First-principles data

When InAl$_{2}$Cu$_{3}$Ag$_{6}$ (space group C2/m) is calculated with HSE06 (remark: doubtful: it includes the strain energy of another functional's geometry), the excess enthalpy over a mechanical mixture of P4/mmm Ag$_{2}$CuAl and P4/mmm Ag$_{2}$CuIn is 7.371 meV per atom.